First-principles data

r²SCAN+rVV10 gives monoclinic Sn2Pb2Te3Se in Cm an average bond length from Se to its 5 closest atoms of 3.127 Å and an average bond length from Te to its 5 closest atoms of 3.172 Å.
PET-MAD-S 1.6 (machine-learned potential) predicts that orthorhombic AlIr2Mg2 in Immm (remark: without LO-TO splitting) has a highest optical phonon frequency at Γ of 405 cm-1.